formula  symmetry  system  theory  V/N [Å³/atom]
MnFeB2  Amm2  -  r²SCAN  8.3
tetragonal ThFe2Ge2  I4/mmm  spin-unpolarized  r²SCAN  16.5